- Sb2Te3, PKA on the Sb sublattice, tetradymite, CN = 6 (Te), 140-atom cell, T = 0 K, r2SCAN+rVV10 cell parameters, knock-on direction ≈3° off [10-10] and 42° off the line to a bonded neighbour, straight path missing the Te atom 2.4 Å ahead by 2.1 Å, E_PKA = 9.95 eV, single trajectory: r2SCAN molecular dynamics recoil atom displacement after 8.03 fs 0.32 Å, recoil atom displacement after 10.9 fs 0.43 Å, recoil atom displacement after 16.71 fs 0.65 Å, recoil atom displacement after 22.72 fs 0.88 Å, recoil atom displacement after 35.83 fs 1.32 Å, recoil atom displacement after 51.38 fs 1.75 Å
- AlAs in F-43m, cubic, PKA on the Al sublattice, individual trajectory, 144-atom cell, T = 0 K, struck atom bound to 4 As atoms and given 24.8 eV of kinetic energy, directed about 3° from [100] and 53° from the direction of a bonding partner, As atom 4.3 Å forward along the recoil axis at a lateral offset of 1.8 Å: r2SCAN molecular dynamics recoil atom displacement after 36.62 fs 4.12 Å, recoil atom displacement after 53.39 fs 4.47 Å, recoil atom displacement after 81 fs 4.63 Å, recoil atom displacement after 123.14 fs 5.44 Å, recoil atom displacement after 180.36 fs 5.60 Å, recoil atom displacement after 272.59 fs 5.59 Å